Calculations on MgZn2Al2O6 [R3m] with HISS yield a calculated energy gap of 5.1 eV.
With DFT-HSE06, we obtain for Rb2LiTlCl6 [Fm-3m] (on the lattice of Cs2LiTlCl6) a calculated energy gap of 2.9 eV.